Calculated properties

1. Fe₂Co₅Ni₃ (space group C2/m, no. 12): MACE-MPA-0 (machine-learned potential) lowest optical phonon at the zone centre (negative if imaginary) 109.9 cm⁻¹
2. Ti₄In₂Sn₅Ge (space group Cm, no. 8): PET-OMat-S (machine-learned potential) lowest optical phonon at the zone centre (negative if imaginary) 40.67 cm⁻¹
3. FeNi₂S₄ (space group C2/m, no. 12): r²SCAN (remark: doubtful: it relaxed to a cell whose proportions differ from the given one's by over 8%) lowest optical phonon at the zone centre (negative if imaginary) 94.55 cm⁻¹
4. Sn₂PtS₆, 2D sheet: PBEsol lowest optical phonon at the zone centre (negative if imaginary) 57.25 cm⁻¹
5. MnRh2Sb (space group I4/mmm): HSE06 lowest optical phonon at the zone centre (negative if imaginary) 95.05 cm⁻¹
6. C₁₈H₁₄O₂S₂ (space group P1̄, no. 2), at 2 GPa: r2SCAN+D3(BJ) lowest optical phonon at the zone centre (negative if imaginary) 65.45 cm⁻¹
7. HfPd2In (space group P4/mmm), +1.6% biaxial strain in the (001) plane, other dimensions held: r²SCAN lowest optical phonon at the zone centre (negative if imaginary) 74.57 cm⁻¹
8. Ba₂HfSTe₂Se (space group Immm, no. 71): PET-MAD-S 1.6 (machine-learned potential) lowest optical phonon at the zone centre (negative if imaginary) 46.82 cm⁻¹